Simulation summary

Ru(CH3NC(CH2)NCH3) adsorbed on Ru(10-11) by rev-vdW-DF2 => net Bader charge of the adsorbate -0.49 e, Δφ on adsorption at 0.93 nm² per adsorbate -1.09 eV, highest harmonic wavenumber of the adsorbate 3112 cm⁻¹
MgCp2 adsorbed on bare Mo(110), molecular adsorption, coverage 0.89 nm⁻² by r2SCAN+rVV10 (remark: partly dissociated, with a bond stretched by over 18%) => net Bader charge of the adsorbate -0.65 e, work function shift upon adsorption -1.19 eV